Calculated properties

wurtzite AlN doped with 33.3% La on the cation sites ((0001) film, +3% biaxial strain, one Al32La16N48 SQS) was studied in r2SCAN+rVV10 (remark: not checked against measurements), where its static permittivity perpendicular to c (at fixed strain) equals 17.82 and its static permittivity along c (at fixed strain) equals 18.95. Within r2SCAN+rVV10, Ruddlesden-Popper-type Sr4Ti3O10 with tin substituting for 1 of the titanium atoms in 2 formula units (relaxed to zero stress, C2/m symmetry) (remark: not checked against measurements) is found to have a mean bond length of Sr of 2.698 Å, a shortest bond of Sr of 2.471 Å, an effective coordination number of Sr of 9.8, a largest displacement of Sr from its ideal site of 0.06 Å, a mean bond length of Ti of 1.955 Å and a shortest bond of Ti of 1.933 Å. Within PBEsol ΔSCF on r2SCAN+rVV10 geometries, an O atom (in CO; bonded to C, and to W of the surface) of the adsorbed product of the step CoCp(CO)2 → Co(C5H5)(CO)* + CO* on bare W(110) (coverage 0.88 per nm²) (remark: its lab check passed, but had no case like this; the product may have lower forms) is found to have a core-level O 1s binding energy (from the Fermi level, calibrated to one measured line) of 531.15 eV. Within r²SCAN, substitutional Co on the Al site at the Σ3 (111)[1-10] symmetric tilt grain boundary of CsCl-type RhAl (replacing the least crowded aluminum atom, one solute atom for every 0.61 nm²) (remark: not checked against measurements) is found to have a segregation energy from a substitutional site in bulk RhAl (negative if bound) of -0.26 eV.